{"compound": "(010) PbCsAs surface", "space_group": "R3m", "system": "6.5 Å film", "method": "SG4", "remark": "doubtful: it includes the strain energy of another functional's geometry", "surface energy σ [J/m^2]": 0.3}
{"compound": "(010) RuTi3Zr2N6 surface", "space_group": "C2/m", "system": "9.2 Å film", "method": "vdW-DF-C09", "remark": "doubtful: it includes the strain energy of another functional's geometry", "surface energy σ [J/m^2]": 2.9}
{"compound": "(010) ZnHg4CdS6 surface", "space_group": "Cm", "system": "18.4 Å film", "method": "DFT-LDA", "remark": "doubtful: it includes the strain energy of another functional's geometry", "surface energy σ [J/m^2]": 0.3}
{"compound": "(100) ordered Mg0.5Zn0.5O surface", "space_group": "Pmmn", "system": "7.5 Å film", "method": "rigid-ion Morse (force field)", "surface energy σ [J/m^2]": 2.0}
{"compound": "(110) Zn2ZrMg surface", "space_group": "P4/mmm", "system": "10.9 Å film", "method": "HSE06 hybrid DFT", "remark": "doubtful: it includes the strain energy of another functional's geometry", "surface energy σ [J/m^2]": 1.3}
{"compound": "BaTeS3", "space_group": "Pnma", "system": "(001) surface, 16.5 Å film", "method": "SG4", "remark": "doubtful: it includes the strain energy of another functional's geometry", "surface energy σ [J/m^2]": 0.2}
{"compound": "(110) NiCoFe2 surface", "space_group": "Pmmm", "system": "4.0 Å film", "method": "vdW-DF2", "remark": "doubtful: it includes the strain energy of another functional's geometry", "surface energy σ [J/m^2]": 1.7}
{"compound": "(010) Al2Ag3Au8 surface", "space_group": "Cmmm", "system": "22.4 Å film", "method": "TM", "remark": "doubtful: it includes the strain energy of another functional's geometry", "surface energy σ [J/m^2]": 1.3}
{"compound": "(110) GaIrFeHf surface", "space_group": "F-43m", "system": "4.3 Å film", "method": "DFT (PBEsol)", "surface energy σ [J/m^2]": 2.0}
{"compound": "(100) SnNi8As2 surface", "space_group": "P-1", "system": "12.3 Å film", "method": "r2SCAN meta-GGA", "surface energy σ [J/m^2]": 1.4}
{"compound": "(110) InPd4Y5 surface", "space_group": "P4/mmm", "system": "7.4 Å film", "method": "DFT (PBEsol)", "surface energy σ [J/m^2]": 1.1}
{"compound": "Ba5Mg4In4", "space_group": "C2/m", "system": "(101) surface, 4.7 Å film", "method": "r²SCAN+SOC", "remark": "doubtful: it includes the strain energy of another functional's geometry", "surface energy σ [J/m^2]": 0.5}
{"compound": "(110) AgY2Mg surface", "space_group": "P4/mmm", "system": "13.0 Å film", "method": "DFT (PBEsol)", "surface energy σ [J/m^2]": 1.1}
{"compound": "(11-20) Hf2PSe surface", "space_group": "R3m", "system": "7.2 Å film", "method": "PET-MAD-S 1.6 (machine-learned potential)", "surface energy σ [J/m^2]": 1.4}
{"compound": "(11-20) ZnPtBa surface", "space_group": "P63/mmc", "system": "8.8 Å film", "method": "r²SCAN+SOC", "remark": "doubtful: it includes the strain energy of another functional's geometry", "surface energy σ [J/m^2]": 0.8}
{"compound": "(100) ordered CdS0.2Te0.8 surface", "space_group": "Imm2", "system": "9.0 Å film", "method": "Stillinger-Weber (force field)", "surface energy σ [J/m^2]": 0.6}
{"compound": "(001) Ga2CdGeO6 surface", "space_group": "C2/c", "system": "10.5 Å film", "method": "MACE-MPA-0+D3(BJ) (machine-learned potential)", "surface energy σ [J/m^2]": 1.1}
{"compound": "(010) BiCuCa surface", "space_group": "Pnma", "system": "11.5 Å film", "method": "r2SCAN meta-GGA", "remark": "doubtful", "surface energy σ [J/m^2]": 0.8}
{"compound": "(100) InAg8 surface", "space_group": "I4/mmm", "system": "4.3 Å film", "method": "HSE06 hybrid DFT", "remark": "doubtful: it includes the strain energy of another functional's geometry", "surface energy σ [J/m^2]": 0.9}
{"compound": "(100) ZnCu3Ni4 surface", "space_group": "I4/mmm", "system": "5.9 Å film", "method": "HISS", "remark": "doubtful: it includes the strain energy of another functional's geometry", "surface energy σ [J/m^2]": 1.8}
{"compound": "La2Cu2Ga", "space_group": "P4/mbm", "system": "(101) surface, 5.2 Å film", "method": "N12", "surface energy σ [J/m^2]": 1.0}
{"compound": "(110) CdSbSe2I surface", "space_group": "C2/m", "system": "7.9 Å film", "method": "DFT (PBEsol)", "surface energy σ [J/m^2]": 0.2}
{"compound": "BaNi3", "space_group": "R-3m", "system": "(11-20) surface, 8.1 Å film", "method": "HSE06 hybrid DFT", "remark": "doubtful: it includes the strain energy of another functional's geometry", "surface energy σ [J/m^2]": 1.1}
{"compound": "(110) SnTe3 surface", "space_group": "P4/mmm", "system": "9.4 Å film", "method": "r²SCAN+rVV10", "remark": "doubtful: it includes the strain energy of another functional's geometry", "surface energy σ [J/m^2]": 0.3}
{"compound": "In3GaP4", "space_group": "I-42m", "system": "(100) surface, 11.5 Å film", "method": "HSE06 hybrid DFT", "surface energy σ [J/m^2]": 1.0}
{"compound": "(11-20) ZnAuHf4C2 surface", "space_group": "P-6m2", "system": "4.9 Å film", "method": "r2SCAN meta-GGA", "surface energy σ [J/m^2]": 2.2}
{"compound": "(11-20) RhKSe2 surface", "space_group": "R3m", "system": "9.6 Å film", "method": "mBEEF", "remark": "doubtful: it includes the strain energy of another functional's geometry", "surface energy σ [J/m^2]": 0.6}
{"compound": "(311) body-centered cubic Ta surface", "system": "3.5 Å film", "method": "DFT (PBEsol)", "surface energy σ [J/m^2]": 3.0, "measured": "Ta (bcc, Im-3m): mean surface energy 2.8 J/m²"}
{"compound": "(100) AlZnNO surface", "space_group": "Pca21", "system": "8.2 Å film", "method": "DFT-LDA", "remark": "doubtful: it includes the strain energy of another functional's geometry", "surface energy σ [J/m^2]": 1.7}
{"compound": "(100) double perovskite CuIrSr2O6 surface", "system": "8.0 Å film", "method": "SevenNet-0 (machine-learned potential)", "remark": "not the ground state", "surface energy σ [J/m^2]": 0.7}
{"compound": "(001) InCu2Pd8 surface", "space_group": "C2/m", "system": "11.8 Å film", "method": "r²SCAN+rVV10", "remark": "doubtful: it includes the strain energy of another functional's geometry", "surface energy σ [J/m^2]": 2.1}
{"compound": "(100) CuNiNb6 surface", "space_group": "I4/mmm", "system": "6.9 Å film", "method": "HISS", "remark": "doubtful: it includes the strain energy of another functional's geometry", "surface energy σ [J/m^2]": 2.4}